Calculated properties

crystal & symmetry & case & method & remark & result \\
\hline
SrAgCuGe2 & I-4m2 & neutral Sr vacancy, 25-atom cell & r2SCAN meta-GGA & - & average outward breathing displacement of the defect's nearest neighbours -0.016 angstrom; largest displacement magnitude among host-lattice atoms 0.053 angstrom \\
GeSi7C2 & R3m & neutral Si vacancy (site 2 of 7), 30-atom cell & r2SCAN meta-GGA & - & average outward breathing displacement of the defect's nearest neighbours -0.393 angstrom; largest displacement magnitude among host-lattice atoms 0.479 angstrom \\
Ge7Si6Sn3 & Cm & neutral antisite Ge on the Si sublattice (site 6 of 6), 48-atom cell & r2SCAN meta-GGA & - & average outward breathing displacement of the defect's nearest neighbours 0.040 angstrom; largest displacement magnitude among host-lattice atoms 0.040 angstrom \\
In2Ir3Zr2 & R-3m & neutral Zr monovacancy, 28-atom cell & r2SCAN meta-GGA & - & average outward breathing displacement of the defect's nearest neighbours -0.047 angstrom; largest displacement magnitude among host-lattice atoms 0.275 angstrom \\
Al5Ca2SnSr3 & P-6m2 & neutral Ca monovacancy, 33-atom cell & r2SCAN meta-GGA & - & average outward breathing displacement of the defect's nearest neighbours 0.009 angstrom; largest displacement magnitude among host-lattice atoms 0.401 angstrom \\
AlGa3Ni3Pd & R3 & neutral antisite Ga on the Pd sublattice, 32-atom cell & r2SCAN meta-GGA & - & average outward breathing displacement of the defect's nearest neighbours -0.003 angstrom; largest displacement magnitude among host-lattice atoms 0.104 angstrom \\
GaB2P3 & Cm & neutral P vacancy (site 1 of 6), 24-atom cell & r2SCAN meta-GGA & doubtful: the cell, or its vacuum, may be too small for this result & average outward breathing displacement of the defect's nearest neighbours 0.641 angstrom; largest displacement magnitude among host-lattice atoms 0.875 angstrom \\
AlFe2Si & Pm-3m & neutral Fe monovacancy, 32-atom cell & r2SCAN meta-GGA & - & average outward breathing displacement of the defect's nearest neighbours 0.028 angstrom; largest displacement magnitude among host-lattice atoms 0.168 angstrom \\
WTi2IrO8 & Cmm2 & neutral O vacancy (site 3 of 4), 24-atom cell & r2SCAN meta-GGA & - & average outward breathing displacement of the defect's nearest neighbours -0.028 angstrom; largest displacement magnitude among host-lattice atoms 0.469 angstrom \\
P2SrZn2 & P-3m1 & neutral Zn monovacancy, 30-atom cell & r2SCAN meta-GGA & - & average outward breathing displacement of the defect's nearest neighbours 0.038 angstrom; largest displacement magnitude among host-lattice atoms 0.148 angstrom \\
Al11NbTi4 & P4mm & neutral Al monovacancy (site 4 of 7), 64-atom cell & r2SCAN meta-GGA & - & average outward breathing displacement of the defect's nearest neighbours -0.029 angstrom; largest displacement magnitude among host-lattice atoms 0.090 angstrom \\
CSZr2 MAX phase & - & neutral S monovacancy, 32-atom cell & r2SCAN meta-GGA & - & average outward breathing displacement of the defect's nearest neighbours 0.006 angstrom; largest displacement magnitude among host-lattice atoms 0.026 angstrom \\
Ge5Se2Sn3Te6 & Cm & neutral Sn monovacancy (site 3 of 3), 48-atom cell & r2SCAN meta-GGA & - & average outward breathing displacement of the defect's nearest neighbours 0.086 angstrom; largest displacement magnitude among host-lattice atoms 0.393 angstrom \\
Au4CrPd4 & I4/mmm & neutral antisite Cr on the Pd sublattice, 27-atom cell & GGA-PBEsol & not the ground state & average outward breathing displacement of the defect's nearest neighbours -0.014 angstrom; largest displacement magnitude among host-lattice atoms 0.127 angstrom \\
Co2O4Zn & Fd-3m & neutral antisite Zn on the Co sublattice, 28-atom cell & r2SCAN meta-GGA & - & average outward breathing displacement of the defect's nearest neighbours 0.128 angstrom; largest displacement magnitude among host-lattice atoms 0.157 angstrom \\
Ti6WIr5 & Cmmm & neutral Ir vacancy (site 2 of 3), 36-atom cell & r2SCAN meta-GGA & doubtful: the result may have an error that comes from the set-up or the analysis & average outward breathing displacement of the defect's nearest neighbours -0.041 angstrom \\
NbBSe & R-3m & neutral Se vacancy, 24-atom cell & r2SCAN+D3(BJ) & - & average outward breathing displacement of the defect's nearest neighbours 0.049 angstrom; largest displacement magnitude among host-lattice atoms 0.049 angstrom \\
Cl3MgRb & P63/mmc & neutral Rb monovacancy (site 2 of 2), 40-atom cell & r2SCAN meta-GGA & - & average outward breathing displacement of the defect's nearest neighbours 0.025 angstrom; largest displacement magnitude among host-lattice atoms 0.114 angstrom \\
Rh3SiY2 & R-3m & neutral Y monovacancy, 24-atom cell & r2SCAN meta-GGA & - & average outward breathing displacement of the defect's nearest neighbours -0.052 angstrom; largest displacement magnitude among host-lattice atoms 0.607 angstrom \\
RbLiCl2 & Cmcm & neutral Cl-on-Li antisite, 48-atom cell & r2SCAN meta-GGA & - & average outward breathing displacement of the defect's nearest neighbours 0.213 angstrom; largest displacement magnitude among host-lattice atoms 0.416 angstrom \\
As2HfMnO8 & I-4m2 & neutral O monovacancy (2-fold site), 36-atom cell & r2SCAN meta-GGA & not the ground state; doubtful: a label or description may not fit the structure that was computed & average outward breathing displacement of the defect's nearest neighbours -0.243 angstrom \\
SnGe3Si10 & Cm & neutral Ge vacancy (site 3 of 3), 28-atom cell & GGA-PBEsol & - & average outward breathing displacement of the defect's nearest neighbours -0.431 angstrom; largest displacement magnitude among host-lattice atoms 0.638 angstrom \\
BaGe2Mg4Si & P4/mmm & neutral Si monovacancy, 32-atom cell & r2SCAN meta-GGA & - & average outward breathing displacement of the defect's nearest neighbours -0.029 angstrom; largest displacement magnitude among host-lattice atoms 0.035 angstrom \\
MgN5Zr4 & I4/m & neutral N monovacancy (next to 2 Mg and 4 Zr), 30-atom cell & r2SCAN meta-GGA & - & average outward breathing displacement of the defect's nearest neighbours 0.069 angstrom; largest displacement magnitude among host-lattice atoms 0.086 angstrom \\